crystal, system, functional, remark, "most-stable-site segregation energy, bulk TiSi2 same-site reference, negative when bound [eV]"
C54 TiSi2 (011) twin boundary with C substituting for Si, "solute coverage 0.88 nm⁻², axes a < b < c", RPBE, not checked against measurements, -0.60